## Au<sub>3</sub>FrSe<sub>2</sub> in C2/m
PET-MAD-S 1.6 (machine-learned potential) results
bulk modulus: 12 GPa

## Sn<sub>2</sub>Na<sub>3</sub>F<sub>6</sub>Cl in R-3c
DFT (PBEsol) results
bulk modulus: 20 GPa